Relaxed structures from a DFT study of interstitial O near the interface of orthorhombic Hf0.5Zr0.5O2(100) on amorphous SiO2

They can include metastable forms and reference structures, such as a clean host or a free molecule. Learned potentials proposed many of the starting structures, and made any amorphous part.

A periodic cell (Hf50O349Si74Zr50, charge -1, net moment 1 μB), relaxed in HSE06:
523
Lattice="11.3553 11.343 0 -11.2586 11.343 0 0 0 25.8547" pbc="T T T"
O -1.609 7.982 0.028
O -1.57 19.33 0.024
O -0.095 10.245 0.063
O -0.056 21.598 0.053
O 2.891 5.999 0.171
O -6.35 7.642 0.246
O 4.958 7.647 0.245
O -4.51 12.402 0.163
O 6.797 12.407 0.18
O 2.931 17.339 0.181
O 0.356 6.781 0.33
O -4.035 8.842 0.256
O 7.271 8.849 0.261
O -1.941 13.218 0.263
O 9.367 13.23 0.281
O 0.391 18.125 0.328
O -8.855 10.922 0.374
O 2.463 10.924 0.388
O -6.342 15.489 0.401
O 4.958 15.481 0.403
Zr -2.187 4.125 0.96
Hf 1.103 4.973 0.967
Zr -8.845 13.175 0.965
Zr 2.463 13.177 0.96
Zr -2.146 15.464 0.95
Hf 1.14 16.313 0.957
Hf -7.745 9.3 1.073
Hf 3.566 9.3 1.082
Zr -0.007 8.589 1.221
Zr 0.037 19.939 1.21
Zr 4.652 5.839 1.316
Zr -4.467 10.69 1.282
Zr 6.839 10.691 1.292
Zr 4.705 17.177 1.312
Hf -3.074 7.399 1.411
Hf -0.796 11.945 1.438
Hf 10.512 11.949 1.445
Hf -5.341 14.127 1.356
Hf 5.965 14.128 1.366
Hf -3.03 18.744 1.413
O -2.513 10.746 1.747
O -0.393 3.712 1.848
O 8.795 10.752 1.753
O -7.013 12.967 1.782
O 4.295 12.963 1.782
O -0.352 15.05 1.836
O -4.708 6.208 1.873
O 1.864 8.464 1.9
O -4.668 17.56 1.88
O 1.908 19.806 1.89
O 2.016 3.41 2.444
O -5.984 10.095 2.404
O 5.322 10.09 2.411
O -3.573 14.675 2.421
O 7.741 14.673 2.431
O 2.065 14.758 2.43
O 0.934 1.095 2.46
O 0.983 12.437 2.451
O -2.414 5.615 2.594
O -1.4 7.934 2.575
O -2.372 16.958 2.587
O -1.35 19.277 2.567
O 3.198 5.591 2.665
O -7.154 7.929 2.668
O 4.155 7.921 2.674
O -0.28 10.235 2.698
O -4.781 12.371 2.737
O 6.525 12.369 2.75
O 3.261 16.937 2.668
O -0.228 21.579 2.694
O 0.706 6.158 2.941
O 0.757 17.493 2.932
O -3.817 8.701 2.958
O 7.49 8.704 2.96
O 3.021 10.747 3.024
O -8.288 10.755 3.021
O -5.968 15.403 2.992
O 5.347 15.402 2.992
O -1.511 1.636 3.104
O -1.469 12.978 3.093
Zr 0.257 2.856 3.625
Zr 2.422 7.334 3.634
Zr -6.66 11.862 3.618
Zr 4.644 11.856 3.62
Zr 0.306 14.197 3.615
Zr 2.471 18.674 3.624
Zr -4.241 5.126 3.66
Zr -2.038 9.7 3.735
Zr 9.272 9.699 3.735
Zr -4.2 16.469 3.657
Hf 3.43 4.088 4.027
Hf -0.998 6.31 4.032
Hf -5.652 8.6 3.967
Hf 5.656 8.597 3.974
Hf -10.044 10.887 3.986
Hf 1.262 10.886 3.986
Hf -3.308 13.164 4.018
Hf 8.002 13.163 4.027
Hf 3.483 15.43 4.02
Hf -0.95 17.645 4.019
O -0.951 4.256 4.526
O -5.464 6.546 4.469
O 5.841 6.545 4.48
O 1.263 8.803 4.513
O -3.195 11.117 4.526
O 8.118 11.113 4.532
O -7.743 13.346 4.46
O 3.57 13.346 4.453
O -0.912 15.594 4.511
O 1.314 20.15 4.503
O 0.517 1.29 5.026
O -6.236 10.353 5.021
O 5.077 10.353 5.028
O 0.567 12.632 5.005
O -3.959 14.912 5.049
O 2.758 5.828 5.129
O -1.728 8.107 5.067
O 7.358 14.914 5.056
O 2.813 17.168 5.118
O -1.681 19.443 5.056
O 1.688 3.56 5.236
O -2.822 5.837 5.228
O 1.735 14.903 5.21
O -2.777 17.174 5.222
O -7.346 8.086 5.266
O 3.96 8.089 5.275
O -0.578 10.383 5.278
O -5.062 12.647 5.328
O 6.261 12.644 5.34
O -0.531 21.727 5.275
O 0.196 6.55 5.722
O -4.328 8.837 5.663
O 6.982 8.835 5.663
O -8.818 11.107 5.704
O 2.494 11.105 5.699
O -2.08 13.385 5.74
O -6.566 15.624 5.708
O 4.751 15.62 5.698
O 0.25 17.89 5.701
O 9.236 13.384 5.75
Zr -2.192 4.097 6.308
Zr 4.574 6.358 6.298
Zr 0.079 8.648 6.29
Zr -4.449 10.9 6.29
Zr 6.864 10.897 6.292
Zr -8.952 13.152 6.287
Zr 2.363 13.156 6.277
Zr -2.149 15.433 6.3
Zr 4.634 17.697 6.284
Zr 0.129 19.979 6.275
Hf -3.174 7.451 6.608
Hf -7.656 9.69 6.612
Hf 3.655 9.697 6.621
Hf -0.895 11.988 6.608
Hf 10.416 11.985 6.616
Hf 1.422 16.488 6.647
Hf -3.133 18.777 6.599
Hf 1.365 5.152 6.671
Hf -5.401 14.234 6.659
Hf 5.916 14.236 6.662
O -4.869 6.268 7.107
O 1.923 8.598 7.145
O -0.31 15.353 7.149
O -4.835 17.601 7.116
O 1.972 19.927 7.128
O -0.358 4.004 7.176
O -2.63 10.857 7.172
O 8.683 10.855 7.183
O -7.13 13.113 7.184
O 4.195 13.108 7.174
O 0.871 12.499 7.547
O 0.829 1.149 7.591
O 5.415 10.249 7.647
O -5.904 10.254 7.641
O -1.359 19.306 7.637
O 3.145 5.686 7.702
O -1.403 7.984 7.657
O -3.637 14.792 7.706
O 7.689 14.797 7.711
O 3.201 17.022 7.677
O -0.277 10.25 7.847
O -2.494 17.047 7.843
O -0.223 21.574 7.828
O 1.985 3.418 7.945
O -2.522 5.718 7.852
O -7.037 7.996 7.861
O 4.266 8.005 7.877
O 2.055 14.752 7.894
O -4.748 12.522 7.955
O 6.579 12.524 7.98
O 0.759 6.299 8.343
O -3.776 8.602 8.324
O 7.524 8.59 8.315
O 0.813 17.625 8.324
O -1.523 1.786 8.412
O -8.242 10.848 8.357
O 3.079 10.855 8.36
O -1.483 13.108 8.402
O -6.019 15.325 8.414
O 5.314 15.34 8.391
Zr -4.358 5.243 8.911
Zr 2.494 7.469 8.9
Zr 9.23 9.738 8.888
Zr -2.072 9.793 8.914
Zr 0.246 14.243 8.928
Zr -4.323 16.576 8.921
Zr 2.556 18.784 8.881
Zr 0.179 2.906 8.956
Zr -6.519 12.008 8.953
Zr 4.802 12.007 8.958
Hf -10.082 10.832 9.15
Hf -1.091 6.47 9.202
Hf 1.234 10.853 9.164
Hf -1.037 17.75 9.184
Hf -5.598 8.715 9.278
Hf 5.705 8.728 9.294
Hf -3.327 13.27 9.329
Hf 3.483 15.406 9.329
Hf 3.423 4.073 9.358
Hf 7.994 13.287 9.351
O 1.273 20.124 9.648
O -5.596 6.63 9.671
O 5.707 6.636 9.689
O 1.186 8.792 9.663
O -0.968 4.397 9.841
O -0.964 15.697 9.799
O -3.095 11.272 9.94
O 8.334 11.297 9.973
O 0.83 12.63 10.018
O -7.726 13.338 9.993
O 3.664 13.363 9.985
O 0.638 1.231 10.101
O -6.165 10.478 10.222
O 5.195 10.501 10.24
O 2.802 17.192 10.237
O -1.649 19.494 10.223
O 2.726 5.865 10.263
O -1.703 8.22 10.253
O -2.877 6.011 10.408
O -0.595 10.49 10.424
O -3.954 15.048 10.396
O 7.375 15.074 10.394
O -2.843 17.315 10.409
O -0.531 21.717 10.364
O -7.415 8.217 10.537
O 1.687 14.925 10.543
O 1.609 3.567 10.635
O 3.898 8.249 10.552
O -5.094 12.82 10.596
O 6.283 12.817 10.631
O -4.337 8.942 10.95
O 7.049 8.979 10.929
O 0.023 6.61 11.022
O -6.6 15.696 11.043
O 4.741 15.687 11.018
O 0.079 17.887 10.996
O -2.122 2.235 11.129
O -9.029 10.869 11.11
O 2.263 10.86 11.094
O -2.086 13.54 11.075
Zr 4.504 17.764 11.436
Zr 0.18 19.992 11.436
Zr -2.261 4.302 11.49
Zr 4.444 6.468 11.459
Zr 0.131 8.744 11.47
Zr -9.084 12.911 11.51
Zr 2.259 12.956 11.515
Zr -2.219 15.621 11.497
Zr -4.616 10.972 11.643
Zr 6.758 10.977 11.684
Hf 10.042 11.764 11.656
Hf -3.023 18.909 11.833
Hf 1.215 5.293 11.855
Hf -3.077 7.594 11.851
Hf -1.349 11.778 11.853
Hf 1.288 16.562 11.863
O -4.923 6.393 12.149
Hf -5.38 14.413 12.086
Hf 5.944 14.4 12.09
O 6.379 6.431 12.153
O 1.82 8.332 12.313
Hf -7.958 9.51 12.302
O 1.868 19.602 12.281
Hf 3.329 9.628 12.378
O -0.362 15.333 12.419
O -0.451 4.007 12.533
O 0.469 12.721 12.502
O 0.269 1.498 12.599
O -2.927 10.936 12.581
O 8.47 11.153 12.596
O 2.988 5.853 12.828
O 3.061 17.16 12.819
O -1.399 8.18 12.902
O 3.524 12.155 12.939
O -1.361 19.533 12.876
O -0.29 21.679 12.94
O -2.54 5.817 12.992
O -0.36 10.34 13.035
O -7.811 12.351 12.975
O -2.475 17.153 12.993
O -6.16 10.41 13.073
O 5.244 10.368 13.121
O -5.193 12.625 13.101
O 6.136 12.619 13.116
O 1.892 14.581 13.144
O -6.691 7.759 13.169
O 4.613 7.772 13.202
O -3.885 15.221 13.2
O 7.481 15.167 13.222
O 1.879 3.286 13.284
Si 0.043 14.047 13.345
Si 0.271 2.876 13.418
O -1.631 13.45 13.396
O 7.308 8.316 13.523
O 4.496 14.67 13.486
Si -5.209 7.244 13.565
Si 6.109 7.287 13.571
O -4.016 8.277 13.554
O -6.749 14.769 13.56
O 0.795 5.869 13.78
Si 4.876 11.833 13.786
Si -6.477 11.868 13.768
O 0.84 17.211 13.752
Si -0.909 20.623 14.013
Si -3.513 5.166 14.137
Si -0.981 9.251 14.067
Si -3.467 16.525 14.138
O -8.585 9.841 14.179
Si 2.272 6.139 14.326
O 2.702 9.872 14.263
Si 3.102 14.786 14.283
Si 2.316 17.436 14.309
Si 3.154 3.517 14.383
O -4.847 6.019 14.606
O -4.769 17.417 14.618
O 0.366 20.06 14.811
O -0.275 2.654 14.874
O 0.296 8.706 14.877
O 0.156 14.033 14.932
O 9.226 9.583 15.139
O 2.903 16.162 15.116
O 2.891 4.898 15.166
O 2.526 7.437 15.227
Si 1.864 8.92 15.24
O -2.122 9.572 15.165
O 2.584 18.75 15.192
Si 1.938 20.242 15.17
O -6.495 12.022 15.395
O 4.846 12.026 15.407
O 2.9 13.642 15.421
O -2.639 4.994 15.485
O -8.386 13.713 15.495
O -2.593 16.327 15.483
O -10.908 11.616 16.002
O 0.438 11.609 16.045
Si -0.266 1.743 16.206
Si -0.063 13.127 16.228
Si 4.139 13.183 16.333
Si -7.141 13.174 16.365
O -1.8 7.339 16.485
O -1.653 13.027 16.539
O -6.168 14.474 16.548
O 5.08 14.509 16.519
O -1.722 18.668 16.459
O 9.534 12.901 16.602
Si -2.015 20.258 16.629
Si -1.924 5.753 16.734
Si -2.112 8.924 16.659
Si -1.849 17.08 16.721
O 1.854 20.867 16.686
O 1.759 9.504 16.772
O -0.464 16.301 17.04
O -0.536 4.985 17.062
Si 0.528 10.464 17.201
Si 0.622 21.804 17.15
O 0.511 2.609 17.328
O -3.736 14.36 17.349
O 7.513 14.401 17.313
O -3.541 9.124 17.448
O 7.822 9.127 17.433
O -0.885 9.667 17.431
O 0.664 13.955 17.414
O -0.776 20.989 17.399
Si 6.055 14.921 17.736
O 3.704 12.748 17.844
Si -2.487 13.489 17.834
Si -5.189 14.881 17.767
O -7.57 12.731 17.872
Si 8.711 13.493 17.854
Si -0.26 3.786 18.13
O -2.705 5.553 18.118
Si -0.157 15.14 18.144
O 6.118 16.493 18.149
O -2.615 16.891 18.118
O -5.14 16.456 18.166
O -10.398 11.278 18.512
O 0.797 11.311 18.559
O -3.023 12.196 18.625
O -1.611 3.073 18.704
O 8.088 12.271 18.691
O -1.5 14.418 18.73
Si -4.25 8.899 18.914
Si 7.104 8.895 18.895
Si -4 5.796 19.012
O 5.574 14.09 19.033
Si -3.907 17.128 19.015
O -5.675 14.046 19.061
O -5.862 9.039 19.204
O 5.49 9.046 19.182
O -4.014 7.365 19.317
O 7.321 7.359 19.293
Si -6.997 13.165 19.342
Si 4.264 13.192 19.316
O 0.617 4.3 19.358
O 0.695 15.709 19.36
O 1.281 6.854 19.695
O 1.323 18.261 19.72
O 7.818 9.936 19.908
O -3.547 9.953 19.916
Si 0.301 10.892 20.034
O 10.078 11.27 20.041
Si -2.796 11.377 19.992
Si 8.5 11.394 19.978
Si 0.371 22.29 19.979
O 0.577 9.321 20.07
O -6.569 11.842 20.136
O 4.711 11.878 20.12
O 0.58 20.716 20.132
O -1.25 11.142 20.258
O -3.867 5.043 20.425
Si 1.144 5.397 20.386
O -8.234 8.737 20.44
O 3.105 8.675 20.392
O -7.941 13.983 20.39
O 3.312 14.005 20.366
O -3.784 16.401 20.445
Si 1.214 16.794 20.394
Si 1.571 8.187 20.568
Si -6.628 8.784 20.632
Si 4.706 8.78 20.599
Si 1.59 19.586 20.611
O 2.611 5.048 20.923
O 2.69 16.445 20.915
O -10.285 11.789 21.149
O 1.057 11.72 21.172
O -3.325 12.273 21.204
O -6.184 15.713 21.216
O 5.119 15.655 21.24
O 8.061 12.198 21.285
Si 3.573 3.882 21.434
O -6.131 7.434 21.376
O 5.219 7.449 21.365
Si 3.595 15.23 21.423
O 0.184 5.505 21.689
O -6.245 9.926 21.718
O 5.054 9.94 21.677
Si -6.583 11.493 21.721
Si 4.726 11.508 21.698
Si 6.622 15.933 21.706
Si -4.681 15.963 21.711
O 0.25 16.869 21.695
O 1.099 7.911 22.096
O 1.129 19.285 22.135
O -4.058 14.601 22.287
O 7.287 14.581 22.262
O -8.009 11.75 22.372
O 3.322 11.769 22.393
Si -4.036 13.004 22.421
Si 7.299 12.986 22.432
O -5.524 12.392 22.541
O 5.803 12.391 22.513
Si -9.578 11.991 22.572
Si 1.747 11.963 22.592
O -4.811 5.75 22.836
Si 0.471 6.609 22.848
O -4.756 17.114 22.848
Si -5.841 7.001 22.912
Si 5.476 7.025 22.909
Si 0.512 17.966 22.862
O 3.375 3.642 23.029
O 3.365 14.992 23.013
O 1.39 2.125 23.166
O 1.415 13.435 23.174
O 4.1 6.684 23.663
O -0.885 6.773 23.703
O -10.086 10.918 23.684
O 1.254 10.882 23.701
O 4.148 17.998 23.681
O -0.852 18.117 23.704
O -5.13 8.196 23.765
O 6.178 8.223 23.765
O -3.18 12.726 23.771
O 8.128 12.728 23.8
O 1.633 6.207 23.876
O 1.672 17.554 23.887
Si 2.506 2.839 24.145
Si 2.526 14.176 24.138
Si 2.843 6.942 24.685
Si 2.889 18.278 24.692
O -7.956 13.069 24.979
O 3.345 13.079 24.974
O 2.681 8.468 25.182
O 2.732 19.807 25.177
Si -1.1 6.444 25.292
Si -5.419 8.666 25.267
Si 5.887 8.677 25.271
Si -10.165 11.095 25.273
Si 1.154 11.08 25.285
Si -3.322 13.237 25.276
Si 7.984 13.245 25.298
Si -1.065 17.79 25.292
O 1.875 3.575 25.502
O -0.612 4.801 25.544
O 1.901 14.915 25.492
O -0.577 16.146 25.536
O -6.088 10.092 25.643
O -3.805 14.738 25.638
O 5.218 10.101 25.654
O 7.5 14.746 25.653
O 0.592 1.216 25.794
O -2.65 5.897 25.835
O 0.644 12.547 25.789
O -2.613 17.243 25.836
